DFT results

GaB₅P₆ in P31m, No. 157 / LDA (remark: doubtful: it includes the strain energy of another functional's geometry) / enthalpy of mixing ΔH_mix from the P63mc end members GaP and BP: 100.1 meV atom⁻¹